Simulation summary

Within DFT (r2SCAN), B substituting for N (B_N) (site 2 of 3) in WNb5C3N3 (P3m1) (1 in 12) is found to have a lattice parameter a of 2.988 Å, a lattice parameter c of 17.19 Å, a ⟨d⟩ from the doped site to its 6 NNs of 2.249 Å and an atomic volume change ΔΩ/Ω_0 of 0.587 %. Within DFT (r2SCAN), Pt2Zn3Sn2 (P63/mmc) is found to have a lattice parameter a of 4.333 Å and a lattice parameter c of 15.62 Å. Mo3WS4Te4 (P-6m2) was studied in r2SCAN+rVV10, where its lattice parameter a equals 3.338 Å and its lattice parameter c equals 26.75 Å. Within DFT (r2SCAN), AuY2Mg (P4/mmm) is found to have a lattice parameter a of 3.690 Å, a lattice parameter c of 7.375 Å, a ρ_calc of 6.600 g cm⁻³, a mean nearest-neighbour distance of 3.153 Å and a separation of the closest pair of atoms of 3.108 Å. Within DFT (r2SCAN), BiCuSe2 (Pnma) is found to have a lattice parameter a of 6.534 Å, a b lattice parameter of 4.107 Å and a lattice parameter c of 14.98 Å. Zn substituting for Ag in BaCaAg2As2 (P-3m1) (25% Zn) was studied in DFT (r2SCAN), where its lattice parameter a equals 4.528 Å, its lattice parameter c equals 8.383 Å, its ⟨d⟩ from the doped site to its 3 NNs equals 2.616 Å and its atomic volume change ΔΩ/Ω_0 equals -0.187 %. Within hybrid DFT (HSE06), Ni substituting for Si (Ni_Si) in Mg2SiO4 (Cmc21) (1 in 6) is found to have a lattice parameter a of 2.766 Å, a b lattice parameter of 9.378 Å, a lattice parameter c of 9.383 Å, a ⟨d⟩ from the doped site to its 6 NNs of 1.866 Å and an atomic volume change ΔΩ/Ω_0 of 0.562 %. Pd2Fe3 (P4/mmm) was studied in DFT (r2SCAN), where its lattice parameter a equals 2.741 Å and its lattice parameter c equals 17.79 Å. Mn8N (Fm-3m) was studied in DFT (r2SCAN) (remark: doubtful), where its lattice parameter a equals 7.750 Å. CoZrHfSi2 (I-4m2) was studied in DFT (r2SCAN), where its lattice parameter a equals 3.857 Å, its lattice parameter c equals 11.20 Å, its ρ_calc equals 7.667 g cm⁻³, its mean nearest-neighbour distance equals 2.526 Å and its mean nearest-neighbour (NN) distance of hafnium for a coordination number of 8 equals 2.634 Å. Zn substituting for Mg in Mg2TaPt3 (P4/mmm) (1 in 8) was studied in DFT (r2SCAN), where its lattice parameter a equals 2.890 Å, its lattice parameter c equals 11.21 Å, its ⟨d⟩ from the doped site to its 12 NNs equals 2.781 Å and its atomic volume change ΔΩ/Ω_0 equals -0.828 %. ZrBe2 (Cmmm) was studied in DFT (r2SCAN), where its lattice parameter a equals 3.815 Å, its b lattice parameter equals 6.606 Å, its lattice parameter c equals 3.250 Å, its ρ_calc equals 4.430 g cm⁻³, its mean nearest-neighbour distance equals 2.380 Å and its mean nearest-neighbour (NN) distance of zirconium for a coordination number of 12 equals 2.737 Å. As measured, ZrBe2 (P6/mmm) has a density of 4.429 g/cm³ (X-ray density). Zr substituting for Al in chalcopyrite CuAlS2 (I-42d) (1 in 10) was studied in hybrid DFT (HSE06), where its lattice parameter a equals 5.338 Å, its lattice parameter c equals 10.65 Å, its ⟨d⟩ from the doped site to its 4 NNs equals 2.476 Å and its atomic volume change ΔΩ/Ω_0 equals 1.586 %. Within DFT (r2SCAN), S substituting for P (S_P) in Al2In2PAs3 (P-4m2) (1 in 4) is found to have a lattice parameter a of 4.139 Å, a lattice parameter c of 11.71 Å, a ⟨d⟩ from the doped site to its 4 NNs of 2.625 Å and an atomic volume change ΔΩ/Ω_0 of 0.703 %. Within DFT (r2SCAN), Ir substituting for Mg (Ir_Mg) in wolframite-type MoMgO4 (1 in 4) is found to have a lattice parameter a of 4.651 Å, a b lattice parameter of 5.671 Å, a lattice parameter c of 4.933 Å, a ⟨d⟩ from the doped site to its 6 NNs of 2.034 Å and an atomic volume change ΔΩ/Ω_0 of -0.359 %. Within DFT (r2SCAN), Cr substituting for Ti (Cr_Ti) in Ni4Ti3 (R-3) (1 in 12) is found to have a lattice parameter a of 11.14 Å, a lattice parameter c of 5.005 Å, a ⟨d⟩ from the doped site to its 10 NNs of 2.619 Å and an atomic volume change ΔΩ/Ω_0 of -0.586 %. HgAg2GeS2Te2 (Fmm2) was studied in DFT (PBEsol), where its lattice parameter a equals 8.307 Å, its b lattice parameter equals 8.676 Å and its lattice parameter c equals 11.84 Å. Within DFT (r2SCAN), Zn2SeTe (R3m) is found to have a lattice parameter a of 4.171 Å and a lattice parameter c of 81.58 Å. 9R-RuBaO3 (R-3m) was studied in DFT (PBEsol), where its lattice parameter a equals 5.689 Å and its lattice parameter c equals 21.52 Å. As measured, it has a = 5.747, c = 21.602 Å (9R). Fe substituting for Co (Fe_Co) in CoCu2SiO5 (C2/m) (1 in 4) was studied in DFT (r2SCAN), where its lattice parameter a equals 9.399 Å, its b lattice parameter equals 6.251 Å, its lattice parameter c equals 7.969 Å, its ⟨d⟩ from the doped site to its 6 NNs equals 2.096 Å and its atomic volume change ΔΩ/Ω_0 equals 0.446 %. Within r2SCAN+rVV10, Ir substituting for Pt (Ir_Pt) in PtTe (R-3m) (1 in 14) is found to have a lattice parameter a of 3.958 Å, a lattice parameter c of 20.25 Å, a ⟨d⟩ from the doped site to its 6 NNs of 2.643 Å and an atomic volume change ΔΩ/Ω_0 of -0.180 %. Cu5Co2 (C2/m) was studied in DFT (PBEsol), where its lattice parameter a equals 8.235 Å, its b lattice parameter equals 2.481 Å, its lattice parameter c equals 7.611 Å, its ρ_calc equals 9.357 g cm⁻³, its mean nearest-neighbour distance equals 2.454 Å and its angle between the a and c axes of the conventional cell equals 96.13 °. Nb3LiO8 (Cm) was studied in DFT (r2SCAN), where its lattice parameter a equals 12.98 Å, its b lattice parameter equals 3.834 Å and its lattice parameter c equals 6.750 Å. Within DFT (r2SCAN), As substituting for Si (As_Si) in PtHfSi (Pnma) (1 in 8) is found to have a lattice parameter a of 6.576 Å, a b lattice parameter of 3.901 Å, a lattice parameter c of 7.548 Å, a ⟨d⟩ from the doped site to its 9 NNs of 2.707 Å and an atomic volume change ΔΩ/Ω_0 of 0.848 %.